Simulation summary

[DFT-PBEsol] WC-type NbN: electronic DOS in a window of about ±0.2 eV centered on the Fermi energy = 0.120 states/eV per atom
[DFT-PBE] In6Al (C2/m): electronic DOS in a window of about ±0.2 eV centered on the Fermi energy = 0.456 states/eV per atom
[DFT-PBEsol] FeB-type TiSi (Pnma), (100) surface, 13.1 Å film: electronic DOS in a window of about ±0.2 eV centered on the Fermi energy = 0.559 states/eV per atom
[DFT-PBE] IrWO5(110) (Amm2), film thickness 5.5 Å: electronic DOS in a window of about ±0.2 eV centered on the Fermi energy = 0.640 states/eV per atom
[DFT-PBEsol] PdCoO2 delafossite(11-20), film thickness 5.7 Å: electronic DOS in a window of about ±0.2 eV centered on the Fermi energy = 0.776 states/eV per atom
[DFT-PBEsol] Pt2Al3 (P-3m1): electronic DOS in a window of about ±0.2 eV centered on the Fermi energy = 0.173 states/eV per atom
[DFT-PBEsol] Al2CoCu (P4/mmm): electronic DOS in a window of about ±0.2 eV centered on the Fermi energy = 0.483 states/eV per atom, average Fermi velocity = 4.387 10⁵ m/s
[DFT-PBEsol] rutile VO2 (P42/mnm), (100) surface, 4.5 Å film: electronic DOS in a window of about ±0.2 eV centered on the Fermi energy = 0.399 states/eV per atom, spin polarization around the Fermi energy = 98.10 %, maximum local spin moment = 1.001 μ_B
[DFT (LDA)] TaPtAs2Br2 (Pm), two-dimensional (2D) nanosheet, number of layers: 1: electronic DOS in a window of about ±0.2 eV centered on the Fermi energy = 0.489 states/eV per atom
[DFT (r2SCAN)] Ti2GaAs3(11-20) (P-6m2), film thickness 7.2 Å: electronic DOS in a window of about ±0.2 eV centered on the Fermi energy = 0.437 states/eV per atom
[DFT-PBEsol] ThRh2 (P63/mmc), (10-10) surface, 16.2 Å film: electronic DOS in a window of about ±0.2 eV centered on the Fermi energy = 0.570 states/eV per atom
[DFT-PBEsol] CuInO2(11-20) (P3m1), film thickness 8.6 Å: electronic DOS in a window of about ±0.2 eV centered on the Fermi energy = 0.576 states/eV per atom
[DFT (r2SCAN)] AgAl5 (C2/m): electronic DOS in a window of about ±0.2 eV centered on the Fermi energy = 0.327 states/eV per atom
[DFT-PBEsol] MnP-type ZrTe (Pnma), (010) surface, 9.3 Å film: electronic DOS in a window of about ±0.2 eV centered on the Fermi energy = 0.687 states/eV per atom
[rev-vdW-DF2] B2CTe (R3m), two-dimensional (2D) nanosheet, 4-layer-thick film: electronic DOS in a window of about ±0.2 eV centered on the Fermi energy = 0.228 states/eV per atom
[DFT-PBEsol] MoSi2, (001) film, about 8 Å thick (remark: doubtful): electronic DOS in a window of about ±0.2 eV centered on the Fermi energy = 0.484 states/eV per atom
[DFT (LDA)] HfWO4(010) (Cmmm), film thickness 3.5 Å: electronic DOS in a window of about ±0.2 eV centered on the Fermi energy = 0.518 states/eV per atom
[PBE+D3] Ca, (110) film, about 14 Å thick, with Mg for the outermost Ca (remark: doubtful: the cell isn't fully relaxed): electronic DOS in a window of about ±0.2 eV centered on the Fermi energy = 0.980 states/eV per atom
[DFT-PBE] CoCuSi2, film, in (010) orientation,, film thickness ~12 Å, plane indexed on the ordered lattice, Li replacing the outermost Cu atoms: electronic DOS in a window of about ±0.2 eV centered on the Fermi energy = 0.428 states/eV per atom
[DFT-PBE] Mo(110) (Im-3m), film thickness 17.9 Å: electronic DOS in a window of about ±0.2 eV centered on the Fermi energy = 0.780 states/eV per atom
[DFT-PBE] ordered PtGe0.5Si0.5(010) (P2_1/m), film thickness 7.4 Å: electronic DOS in a window of about ±0.2 eV centered on the Fermi energy = 0.395 states/eV per atom
[DFT-PBEsol] RuCoAl2(110) (Fm-3m), film thickness 8.2 Å: electronic DOS in a window of about ±0.2 eV centered on the Fermi energy = 0.925 states/eV per atom
[DFT (LDA)] ordered Si1.5Ge0.5C(100) (I-4m2), film thickness 4.9 Å: electronic DOS in a window of about ±0.2 eV centered on the Fermi energy = 0.300 states/eV per atom
[DFT-PBE] HfNiSi2 (Pmn21), (100) surface, 3.8 Å film: electronic DOS in a window of about ±0.2 eV centered on the Fermi energy = 0.399 states/eV per atom